Computed values

Al5P4Sb in Cm by r2SCAN+SOC (remark: doubtful) → electron effective mass 0.33 m_e
Sc2InN in P63/mmc by r2SCAN → volume 17.1 Å³/atom
NbW2Mo4 in I4mm, (1 1 0) surface plane, 11.1 Å thick film by N12 (remark: doubtful: it includes the strain energy of another functional's geometry) → surface energy 3.21 J/m2
ScZr2Fe in Pnma by LDA (remark: doubtful: it includes the strain energy of another functional's geometry) → formation energy -0.10 eV/atom
Ir4Al in I4/m, (100) surface, 9.0 Å film by PBEsol → surface energy 3.35 J/m2
MgMoF6 in P-31c, substitutional In on the Mo site (InMo), 1-in-6 replacement by r2SCAN+rVV10 → net spin moment of the cell 9 μB, largest spin moment on one atom 1.204 μB
NiCuZnAl in P4mm, Pb substituting for Al, 1 in 8 by PET-OMat-S (machine-learned potential) → substitution energy 2.68 eV
Y3ZnGa3Ge2 in P-62m, (10-10) surface plane, 6.1 Å thick film by r2SCAN → work function 3.00 eV
HfIr2Zn in Fm-3m, substitutional Ga on the Zn site (GaZn), 1-in-8 replacement by SOGGA (remark: doubtful) → substitution energy -0.21 eV
Rb2LiInF6 in Fm-3m, Tl substituting for Rb, 1 in 8 by GW (G₀W₀@r2SCAN) → calculated widest gap near the Fermi level 8.389 eV, calculated gap between filled and empty levels 8.389 eV
Ga3Al2Sb5 in C2, (1 0 0) surface plane, 19.4 Å thick film by HISS → ionization potential 5.37 eV
PdNiGa in P4/nmm, substitutional Fe on the Pd site (FePd), 1-in-8 replacement by HSE06 (remark: doubtful) → substitution energy 0.76 eV
Ir3S8 in R-3, Se substituting for S (4-fold site), 1 in 24 by r2SCAN → density of states within about 0.4 eV of the Fermi level 0.250 states/eV per atom
W2CrSe4Te2 in P3m1, neutral Cr vacancy, 36-atom cell, from the pure elements by rVV10 (remark: doubtful) → formation energy 0.71 eV
Hf5Zr3N8O4 in Imm2 by PBEsol (remark: doubtful: it relaxed to a cell whose proportions differ from the given one's by over 8%) → volume 17.3 Å³/atom
Y4N2Te3 in C2/m, (0 1 0) surface plane, 4.0 Å thick film by PET-MAD-S 1.6 (machine-learned potential) → surface energy 0.62 J/m2
YAu2In, (11-20)-oriented slab, ~9 Å thick, indexed on the ordered crystal's axes, outermost Au replaced by Pd by HSE06 → calculated band gap 0.00 eV
TiAgIn in C2/m, (1 0 0) surface plane, 14.3 Å thick film by r2SCAN → work function 4.09 eV
FeZn6 in Fm-3m, substitutional Mn on the Fe site (MnFe), 1-in-4 replacement by r2SCAN (remark: doubtful: it includes the strain energy of another functional's geometry) → substitution energy 0.00 eV
Cd4HgSeTe4 in Cm, (0 1 0) surface plane, 4.5 Å thick film by TM → ionization potential 5.39 eV
In3AlAs2Sb2 in P1, neutral Sb vacancy defect (VSb) (next to 1 Al and 3 In), calculated in a cell of 32 atoms by r2SCAN → net spin moment of the cell 1 μB, largest spin moment on one atom 0.176 μB
MgHfO3 in R-3 by AM05 (remark: doubtful) → hole mass (harmonic mean over directions) 2.116 m_e
FeTi2Si2 in P4/mbm by HSE06 → density of states within about 0.2 eV of the Fermi level 0.278 states/eV per atom, spin polarisation near the Fermi level -11.21 %, largest spin moment on one atom 2.868 μB
Ta3Mn3Co3Al2Ga in Imm2 by r2SCAN (remark: doubtful) → electron effective mass 1.18 m_e